With r²SCAN, we obtain for N2TiVZr6 [Cm] (remark: doubtful: the cell and its end members may not have kept one structure) an alloy formation enthalpy from the C2/m parent compounds Zr3TiN and Zr3VN of 7.167 meV atom⁻¹.